Relaxed structures from a DFT study of Al at the coincidence interface of Rh(111) with Ti(0001)

They can include metastable forms and reference structures, such as a clean host or a free molecule. Learned potentials proposed many of the starting structures, and made any amorphous part.

A slab (AlRh96Ti52, net moment 14.1 μB), relaxed in r2SCAN with the first 29 atoms held:
149
Lattice="10.749 0 0 -5.3745 9.3089 0 0 0 32.92" pbc="T T F"
Ti 9.1 0.612 13.345
Ti -0.865 3.447 13.334
Ti 2.001 4.011 13.334
Ti 4.849 4.749 13.345
Ti 0.08 6.211 13.334
Ti 5.78 7.66 13.281
Ti -1.983 8.309 13.345
Ti 1.156 1.181 13.366
Ti 4.026 1.808 13.354
Ti 6.964 2.796 13.354
Ti -2.893 5.595 13.366
Ti 2.954 6.894 13.366
Ti 0.976 9.066 13.354
Rh -0.889 2.148 15.394
Rh 1.826 2.3 15.398
Rh -2.259 4.455 15.398
Rh 0.405 4.557 15.369
Rh 3.139 4.639 15.394
Rh 5.879 4.569 15.435
Rh -3.647 6.913 15.39
Rh -1.033 6.882 15.394
Rh 1.649 6.914 15.398
Rh 4.472 6.888 15.39
Rh 3.054 9.119 15.435
Rh -4.983 9.178 15.39
Rh -2.342 9.291 15.435
Rh 7.153 2.127 15.521
Rh 4.511 2.305 15.521
Rh 0.302 9.237 15.521
Al -0.24 7.349 4.685
Ti 2.938 0.705 6.436
Ti -1.201 5.146 6.441
Ti 1.567 5.807 6.446
Ti -3.21 7.218 6.402
Ti 2.38 8.581 6.402
Ti 0.037 0.011 6.492
Ti 5.787 1.409 6.459
Ti 8.627 2.164 6.52
Ti 0.795 2.92 6.491
Ti 3.747 3.546 6.539
Ti 6.63 4.399 6.517
Ti 4.477 6.459 6.512
Ti -0.406 7.922 7.049
Ti 9.127 0.461 8.63
Ti 1.257 1.266 8.637
Ti 5.784 7.609 8.634
Ti 4.155 1.827 8.682
Ti 6.97 2.714 8.678
Ti -0.879 3.368 8.656
Ti 2.099 4.093 8.663
Ti 4.944 4.803 8.689
Ti -2.835 5.586 8.656
Ti 2.803 6.987 8.659
Ti -2.253 8.444 8.82
Ti 0.991 9.259 8.839
Ti 0.041 6.058 8.877
Ti -0.006 0.037 11.037
Ti 4.533 6.446 11.05
Ti -0.395 7.939 11.012
Ti 2.815 0.766 11.071
Ti 5.77 1.497 11.122
Ti 8.629 2.144 11.073
Ti 0.779 2.895 11.08
Ti 3.725 3.554 11.086
Ti 6.627 4.387 11.063
Ti -1.297 5.015 11.098
Ti 1.73 5.721 11.098
Ti -3.318 7.177 11.059
Ti 2.559 8.563 11.067
Rh 8.499 1.429 17.714
Rh 0.43 1.467 17.683
Rh 3.104 1.492 17.711
Rh 5.781 1.453 17.749
Rh -0.917 3.766 17.689
Rh 1.753 3.805 17.689
Rh 4.444 3.82 17.715
Rh 7.153 3.753 17.711
Rh -2.28 6.082 17.684
Rh 0.385 6.098 17.689
Rh 3.072 6.122 17.682
Rh 5.795 6.108 17.683
Rh -3.629 8.447 17.683
Rh -0.973 8.421 17.714
Rh 1.713 8.425 17.711
Rh 4.431 8.425 17.683
Rh 1.757 0.681 19.882
Rh 4.431 0.68 19.898
Rh 7.127 0.671 19.898
Rh 9.826 0.669 19.88
Rh 0.417 3.003 19.879
Rh 3.101 3.022 19.887
Rh 5.787 3.01 19.898
Rh 8.48 2.991 19.887
Rh -0.942 5.325 19.879
Rh 1.748 5.341 19.879
Rh 4.439 5.348 19.88
Rh 7.125 5.326 19.882
Rh -2.295 7.652 19.881
Rh 0.39 7.657 19.887
Rh 3.089 7.663 19.881
Rh 5.782 7.66 19.877
Rh -0.932 2.23 22.082
Rh 1.752 2.23 22.083
Rh 4.438 2.232 22.088
Rh 7.129 2.229 22.088
Rh -2.279 4.556 22.083
Rh 0.408 4.556 22.078
Rh 3.093 4.56 22.082
Rh 5.782 4.562 22.086
Rh -3.624 6.884 22.085
Rh -0.937 6.88 22.082
Rh 1.751 6.883 22.082
Rh 4.439 6.885 22.084
Rh -4.966 9.21 22.085
Rh -2.284 9.208 22.086
Rh 0.406 9.208 22.088
Rh 3.1 9.209 22.086
Rh 0.407 1.453 24.266
Rh 3.093 1.453 24.265
Rh 5.781 1.454 24.264
Rh 8.47 1.453 24.263
Rh -0.938 3.78 24.264
Rh 1.75 3.782 24.264
Rh 4.437 3.783 24.264
Rh 7.124 3.782 24.265
Rh -2.283 6.107 24.265
Rh 0.405 6.108 24.264
Rh 3.093 6.11 24.265
Rh 5.78 6.11 24.268
Rh -3.626 8.434 24.269
Rh -0.939 8.434 24.264
Rh 1.75 8.435 24.265
Rh 4.438 8.435 24.268
Rh 1.756 0.677 26.421
Rh 4.442 0.677 26.418
Rh 7.128 0.679 26.418
Rh 9.817 0.68 26.42
Rh 0.412 3.006 26.418
Rh 3.098 3.005 26.418
Rh 5.784 3.005 26.418
Rh 8.472 3.005 26.418
Rh -0.933 5.33 26.417
Rh 1.753 5.333 26.418
Rh 4.439 5.333 26.42
Rh 7.127 5.331 26.421
Rh -2.276 7.657 26.42
Rh 0.41 7.659 26.418
Rh 3.097 7.662 26.421
Rh 5.785 7.66 26.422

A slab (AlRh96Ti52, net moment 14 μB), relaxed in r2SCAN with the first 29 atoms held:
149
Lattice="10.749 0 0 -5.3745 9.3089 0 0 0 32.92" pbc="T T F"
Ti 9.1 0.612 13.345
Ti -0.865 3.447 13.334
Ti 2.001 4.011 13.334
Ti 4.849 4.749 13.345
Ti 0.08 6.211 13.334
Ti 5.78 7.66 13.281
Ti -1.983 8.309 13.345
Ti 1.156 1.181 13.366
Ti 4.026 1.808 13.354
Ti 6.964 2.796 13.354
Ti -2.893 5.595 13.366
Ti 2.954 6.894 13.366
Ti 0.976 9.066 13.354
Rh -0.889 2.148 15.394
Rh 1.826 2.3 15.398
Rh -2.259 4.455 15.398
Rh 0.405 4.557 15.369
Rh 3.139 4.639 15.394
Rh 5.879 4.569 15.435
Rh -3.647 6.913 15.39
Rh -1.033 6.882 15.394
Rh 1.649 6.914 15.398
Rh 4.472 6.888 15.39
Rh 3.054 9.119 15.435
Rh -4.983 9.178 15.39
Rh -2.342 9.291 15.435
Rh 7.153 2.127 15.521
Rh 4.511 2.305 15.521
Rh 0.302 9.237 15.521
Al -2.831 7.554 4.664
Ti 2.895 0.625 6.416
Ti 6.628 4.369 6.431
Ti -1.308 5.108 6.416
Ti 4.584 6.481 6.443
Ti -0.498 7.881 6.445
Ti -5.294 9.259 6.402
Ti 5.777 1.419 6.493
Ti 8.661 2.222 6.512
Ti 0.857 2.824 6.531
Ti 3.742 3.632 6.535
Ti 1.576 5.718 6.535
Ti 2.518 8.588 6.504
Ti -3.32 7.174 7.025
Ti 9.126 0.554 8.628
Ti 1.275 1.107 8.654
Ti 4.104 1.929 8.661
Ti 6.956 2.638 8.66
Ti -0.784 3.386 8.657
Ti 2.07 4.061 8.707
Ti 5.024 4.852 8.657
Ti -0.1 6.253 8.676
Ti 2.872 6.889 8.659
Ti 0.864 9.06 8.661
Ti -2.868 5.306 8.806
Ti 5.583 7.712 8.812
Ti -1.926 8.496 8.851
Ti -3.295 7.182 10.965
Ti -0.046 0.08 11.052
Ti 2.825 0.772 11.067
Ti 5.762 1.421 11.102
Ti 8.624 2.197 11.074
Ti 0.792 2.849 11.089
Ti 3.741 3.572 11.084
Ti 6.587 4.334 11.076
Ti -1.224 5.052 11.095
Ti 1.656 5.747 11.091
Ti 4.507 6.401 11.061
Ti -0.34 7.908 11.097
Ti 2.549 8.584 11.05
Rh 8.499 1.43 17.713
Rh 0.43 1.467 17.683
Rh 3.104 1.492 17.711
Rh 5.782 1.454 17.749
Rh -0.917 3.767 17.689
Rh 1.753 3.806 17.688
Rh 4.445 3.821 17.714
Rh 7.154 3.754 17.711
Rh -2.28 6.082 17.683
Rh 0.384 6.099 17.688
Rh 3.072 6.122 17.683
Rh 5.794 6.108 17.683
Rh -3.629 8.448 17.683
Rh -0.973 8.422 17.714
Rh 1.714 8.425 17.711
Rh 4.431 8.426 17.683
Rh 1.757 0.681 19.881
Rh 4.431 0.68 19.898
Rh 7.127 0.671 19.897
Rh 9.826 0.669 19.88
Rh 0.417 3.004 19.879
Rh 3.101 3.022 19.887
Rh 5.787 3.01 19.898
Rh 8.48 2.992 19.887
Rh -0.942 5.325 19.879
Rh 1.747 5.342 19.879
Rh 4.439 5.349 19.88
Rh 7.125 5.327 19.881
Rh -2.295 7.653 19.88
Rh 0.39 7.657 19.887
Rh 3.089 7.663 19.881
Rh 5.782 7.66 19.877
Rh -0.931 2.23 22.082
Rh 1.752 2.231 22.082
Rh 4.438 2.232 22.088
Rh 7.129 2.23 22.088
Rh -2.279 4.557 22.082
Rh 0.408 4.557 22.078
Rh 3.093 4.56 22.082
Rh 5.782 4.562 22.086
Rh -3.624 6.884 22.084
Rh -0.937 6.881 22.082
Rh 1.751 6.884 22.082
Rh 4.44 6.885 22.084
Rh -4.966 9.211 22.084
Rh -2.283 9.209 22.086
Rh 0.407 9.209 22.088
Rh 3.1 9.209 22.085
Rh 0.408 1.453 24.265
Rh 3.093 1.454 24.264
Rh 5.781 1.454 24.263
Rh 8.47 1.453 24.263
Rh -0.937 3.781 24.263
Rh 1.75 3.782 24.263
Rh 4.437 3.784 24.263
Rh 7.124 3.782 24.264
Rh -2.283 6.108 24.265
Rh 0.405 6.109 24.263
Rh 3.094 6.111 24.265
Rh 5.78 6.11 24.268
Rh -3.625 8.435 24.268
Rh -0.939 8.435 24.264
Rh 1.751 8.435 24.264
Rh 4.438 8.436 24.268
Rh 1.756 0.678 26.421
Rh 4.442 0.677 26.418
Rh 7.129 0.679 26.418
Rh 9.817 0.68 26.42
Rh 0.412 3.006 26.417
Rh 3.098 3.006 26.418
Rh 5.784 3.005 26.418
Rh 8.472 3.005 26.418
Rh -0.933 5.331 26.417
Rh 1.753 5.333 26.417
Rh 4.439 5.333 26.42
Rh 7.127 5.331 26.42
Rh -2.276 7.658 26.42
Rh 0.41 7.66 26.418
Rh 3.097 7.662 26.421
Rh 5.785 7.66 26.422
